Simulation summary

| Formula | Symmetry | Case | Functional | Remark | Result |
|---|---|---|---|---|---|
| a-In–Ga–Zn–O with cation ratio In:Ga:Zn = 2:1:3 | - | Zn atom (bonded to 4 O; 3.89 Å from the defect) at an O vacancy (charge +2; the missing O was bonded to 2 In and 1 Zn; nearest metals Zn at 2.3 Å, In at 2.3 Å, In at 2.8 Å, In at 3.1 Å and In at 3.2 Å) | r2SCAN meta-GGA | not checked against measurements; a learned potential made the glass; without the cell's charged background, about 0.2 eV higher per unit of positive charge; with the core hole its sign may differ | Zn 1s binding energy shift in the initial-state approximation, relative to the Zn mean in the pristine film -0.35 eV; initial-state Zn 1s core-level shift (CLS) from the same atom's binding energy in the pristine structure -0.23 eV |
| cubic yttria | - | Fe$_\text{Y}$ defect, 6-fold O-coordinated Y site, mean distance 2.28 Å, total magnetic moment 5 μB for q = 0 and 4 μB for q = -1 | HSE06 + one-dimensional multiphonon theory | the host also self-traps holes; other routes probably dominate; depends on where the coupling is taken; such values missed their lab check badly, and real capture can be far faster | direct multiphonon hole capture cross-section at 300 K, charge state -1 2.2e-22 cm²; direct multiphonon hole capture cross-section at 150 K, charge state -1 2.8e-23 cm²; direct multiphonon hole capture cross-section at 450 K, charge state -1 3.3e-21 cm²; C$_{p}$ (300 K, direct multiphonon capture, defect charge q = -1 before capture) 1.5e-15 cm³/s; E$_{a}$ of the hole-capture cross-section σ$_{p}$(T) around 300 K (initial charge state q = -1) 0.14 eV |
| CH$_{3}$ adsorbate on Si-terminated CoSi$_{2}$(111) bearing 5.4 Co atoms nm⁻² | - | supercell area of 1.12 nm² | rev-vdW-DF2 | the program warned about an electronic state | nearest surface Si distance from adsorbate C 1.97 angstrom; nearest surface Co distance from adsorbate C 2.21 angstrom; longest C–H bond in the adsorbed species 1.14 angstrom |
| aluminum nitride | - | Be$_\text{Al}$–Ca$_\text{Al}$ center, minimum-energy configuration at every charge state | HSE06 hybrid DFT | not checked against measurements | lowest eigenvalue of the elastic dipole tensor in charge state 0 (positive for lattice expansion) -0.1 eV; intermediate eigenvalue of the elastic dipole tensor in charge state 0 (positive for lattice expansion) 8.2 eV; highest principal component of the elastic dipole tensor, P$_{max}$ (charge state 0, positive for expansion of the host) 16.4 eV |
| diamond cubic Si | Fd-3m | Al on Si's site next to Pt on Si's site, net spin 0 μB at charge +1 and 1 μB at charge 0 | r2SCAN meta-GGA | such barriers missed their lab check, and real ones can be far lower | Marcus electron-capture barrier, q = +1 0.64 eV; ΔE$_{b}$ for hole capture, q = 0 (classical, from potential energy curves along the configuration coordinate) 0.04 eV; hole capture barrier from Marcus theory (initial charge state 0) 0.03 eV |
| sigma 13 symmetric [001] tilt grain boundary on the (510) plane of face-centred cubic Ag | - | - | r²SCAN + Landauer transport | this method missed its lab check | resistance-area product 0.122 fΩ m²; mean electron reflectance 9.54 %; Landauer conductance per unit area 0.7852 ×10¹⁵ S/m² |
| theta-aluminum oxide | C2/m, No. 12 | Hf$_\text{Al}$–H$_\text{i}$ center, charge +1, spin 1/2, on the Al site with 6 O at a mean 1.93 Å, about Cs symmetry, nucleus: O with 4 Al at 1.79 to 2.00 Å, 2.48 Å from the atom with the most spin, mean of 2 alike | HSE06 hybrid DFT | this charge is never the stable one | l = 1 component of the spin population in the atom's PAW sphere 0.005 electrons |
| 4H-silicon carbide | - | Mg$_\text{Si}$–Si$_\text{C}$ center, 4H polytype, charge +3, spin 1/2, on the quasi-cubic site of C and the quasi-cubic site of Si, about Cs symmetry, nucleus: Mg with 3 C at 2.15 to 2.52 Å and 3 Si at 2.37 to 2.39 Å, part of the defect, 2.37 Å from the atom with the most spin | PBEsol on HSE06 geometries | the isotropic part lacks core polarization | isotropic part of the ²⁵Mg hyperfine tensor -3.12 MHz; anisotropic ²⁵Mg hyperfine coupling constant b (A∥ = a + 2b) -3.86 MHz |
| wurtzite AlN alloyed with Li and Hf at 8.33% and 16.7% of the cation sites, respectively | - | 0 GPa, one Al$_{36}$Hf$_{8}$Li$_{4}$N$_{48}$ quasirandom supercell, lowest of the unconstrained ferroelectric switching paths found, 48 formula units | HSE06 on r²SCAN+rVV10 geometries | not checked against measurements | energy barrier to polarisation reversal, ΔE$_{b}$ 63.1 meV per formula unit |
| CuAu-I ordered In$_{0.5}$Ga$_{0.5}$As | - | V$_\text{In}$–H$_\text{i}$ center, In and Ga in alternate (001) planes (the real alloy is mostly random), charge -2, Cs symmetry, local vibrational mode: the 3rd highest of 3, a bend or wag of H across its bond to As | PBEsol at r²SCAN's lattice | - | ω$_{harm}$ (64-site cell, 1 k-point) 471 cm⁻¹ |
| magnesium oxide | - | Au$_\text{Mg}$ defect, overall spin moment 2 μB when the defect charge is +1, 1 μB when it is 0 | HISS | the spin is unsure; the carrier changes its orbital on the way; such barriers missed their lab check, and real ones can be far lower | Marcus electron-capture barrier, q = +1 2.08 eV; ΔE$_{b}$ for hole capture, q = 0 (classical, from potential energy curves along the configuration coordinate) 0.55 eV; hole capture barrier from Marcus theory (initial charge state 0) 0.40 eV |
| α-cristobalite SiO2(101) with 4.9 single silanols per nm² | - | band of the antisymmetric Mo-Cl stretch of Cl bonded to Mo (mixed with the skeletal bend at Mo bonded to two Cl, N and two O; one mode per cell) at the reacting site after the step O-MoOCl3* + NH3 → O-MoOCl2(NH2)* + HCl (earlier: MoOCl4 binds at O-H and loses Cl as HCl), 1.6 nm² cell | DFT (PBEsol) | the product may have lower forms | d$_{avg}$ of the bonds involved in the stretching mode 2.386 angstrom |
| zirconium nitride | Fm$\bar{3}$m, No. 225 | Bi diffusion by exchange with a vacancy, substitutional on the N site, paired with a N vacancy, chemical potentials limited by the elemental phases or spontaneous vacancy formation, competing compounds neglected | r2SCAN meta-GGA | this method missed its lab check; diffusion in real samples may be far faster | E$_{a}$ for diffusion, equilibrium c$_{v}$, Zr-rich 2.80 eV; E$_{a}$ for diffusion, equilibrium c$_{v}$, N-rich 5.01 eV |
| magnesium aluminate spinel | Fd$\bar{3}$m, No. 227 | Zr$_\text{Mg}$ defect | G0W0@r²SCAN + r²SCAN relaxation energies | less sure for a partly filled d or f shell; the host's gap may be too narrow; not converged with the cell's size; not checked against measurements | (2+/+) thermodynamic transition level above the valence band edge 6.01 eV |
| scandium trialuminide | Pm$\bar{3}$m, No. 221 | freestanding (111) thin film (t = 0.47 nm), 2 atomic layers thick, [10$\bar{1}$] transport direction, T = 300 K | r2SCAN meta-GGA | not checked against measurements | ballistic-limit G/W (chemical potential shift Δμ = +0.2 eV) 5.01 G₀/nm |
| amorphous Ga-Zn-O with Ga:Zn = 1:1 | - | Zn atom (bonded to 4 O at 1.97 to 2.05 Å), sample 6, generated by quenching, no defect introduced | HSE06 on r²SCAN geometries | such values missed their lab check; a learned potential made the glass | ⁶⁷Zn quadrupolar coupling constant C_Q -15.0 MHz |
| dimolybdenum carbide | Pbcn, No. 60 | Sn diffusion by exchange with a vacancy, Mo-site substitution plus Mo vacancy, a < c < b cell convention, element-rich limits at the elemental phases or spontaneous vacancy onset, ignoring other compounds | PBEsol on r²SCAN geometries | the same calculation in r2SCAN missed its lab check; diffusion in real samples may be far faster | E$_{a}$ for diffusion, equilibrium c$_{v}$, Mo-rich 5.43 eV; E$_{a}$ for diffusion, equilibrium c$_{v}$, C-rich 5.13 eV |
| HfO$_{2}$ (monoclinic, (010) orientation) between TiN(001) electrode layers | - | Mg on Hf's site (3.2 Å into the monoclinic HfO2(010) from the electrode's outer plane; nearest its centre are Mg at 0.0 Å, O at 1.9 Å and O at 2.0 Å) in a stack | PBEsol on r²SCAN geometries | atoms' shifts narrowly missed their lab check; one small model of the interface; the stack has a lower, rebuilt form | defect-induced Hf 4f core-level binding-energy shift without final-state effects, for an individual atom 3.5 Å from the defect centre -0.26 eV; defect-induced Hf 4f core-level binding-energy shift without final-state effects, for an individual atom 3.7 Å from the defect centre -0.22 eV; defect-induced Ti 2p core-level binding-energy shift without final-state effects, for an individual atom 3.7 Å from the defect centre -0.02 eV; defect-induced O 1s core-level binding-energy shift without final-state effects, for an individual atom 3.7 Å from the defect centre -0.14 eV |
| β-Ga2O3 | C2/m | Ge on Ga's site next to N on O's site, in its lowest form at each charge | r2SCAN meta-GGA | not checked against measurements | relaxation volume in charge state +1 with the Fermi level at the valence band maximum 0.8 Å3; ΔV$_{rel}$ (q = +1, E$_{F}$ = E$_{C}$) 8.0 Å3 |
| a-In–Ga–Zn–O with cation ratio In:Ga:Zn = 1:1:2 | - | Zn atom (neighbours O at 1.93, 1.99 and 2.02 Å; H at 1.68 Å; nearest metal In at 3.09 Å; 1.68 Å from the defect) at an O vacancy holding one H (charge -1; as H on metal; the missing O was bonded to 2 In and 2 Zn; nearest metals Zn at 1.9 Å, In at 2.1 Å, Zn at 2.7 Å, In at 3.0 Å and Ga at 3.2 Å) | HSE06 on r²SCAN geometries | such values missed their lab check; a learned potential made the glass; metals trap two of the electrons, and in HSE06 such forms are almost never as stable as charge +1 | ⁶⁷Zn quadrupolar coupling constant C_Q -20.8 MHz; quadrupolar asymmetry parameter η$_{Q}$ 0.32 |
| Be at the Σ5 (310)[001] symmetric tilt grain boundary in fcc Cu | - | one solute atom per 0.81 nm² | DFT (PBEsol) | only its sign in r2SCAN was checked against measurements | Rice-Wang strengthening energy per solute atom (positive = strengthening, negative = embrittling), solute in its most stable site on either fracture surface 0.48 eV |
| La/V co-substituted Hf$_{0.5}$Zr$_{0.5}$O$_{2}$ (monoclinic, P21/c) with cation fractions of 9.38% and 9.38%, respectively | - | fully relaxed, single Hf$_{13}$Zr$_{13}$La$_{3}$V$_{3}$O$_{64}$ SQS | r2SCAN meta-GGA | not checked against measurements | min(a$_{pc}$, b$_{pc}$, c$_{pc}$) 5.161 angstrom; intermediate pseudocubic lattice parameter 5.195 angstrom; longest edge of the pseudocubic cell 5.415 angstrom |
| Ge(100)-(2×1), with one H on each dimer atom | - | ordered monolayer of the alkene C9H10 (Ge-H* + R-CH=CH2 → Ge-CH2CH2R*, R = benzyl), 3.13 molecules per nm², 2 per cell | r²SCAN+rVV10 on rev-vdW-DF2 geometries | this kind of calculation missed its lab check; such changes were mostly too negative | coating-induced vacuum level shift without band bending -0.65 eV |
| amorphous In-Ga-Zn oxide (In:Ga:Zn = 1:2:1) | - | O atom (bonded to 1 In and 3 Ga at 1.88 to 2.38 Å), defect-free, quenched sample 7 | r2SCAN meta-GGA | such values missed their lab check; a learned potential made the glass | NQCC C_Q for ¹⁷O 2.20 MHz; quadrupolar asymmetry parameter η$_{Q}$ 0.24 |